Simulation summary

* HCl(ads) → Cl(ads) + H(ads) on Ru(0001) with 6.9 Cl atoms per nm² preadsorbed, surface cell area 1.02 nm²: rev-vdW-DF2 (remark: this method missed its lab check on clean surfaces' barriers; the saddle is mainly another motion than the bond's breaking; it binds differently on the clean surface; the clean surface's value is doubtful) transition-state destabilization relative to the clean surface, both energies referenced to the gas (positive = less stable) 0.30 eV
* reaction Rh(acac)(cod)* → Rh(acac)* + cod* on Rh(111) precovered with 1.3 acac per nm², 1.57 nm² cell, acac: acetylacetonate, cod: 1,5-cyclooctadiene: RPBE//rev-vdW-DF2 (remark: the clean surface's value is doubtful; it binds differently on the clean surface) transition-state destabilization relative to the clean surface, both energies referenced to the gas (positive = less stable) 1.08 eV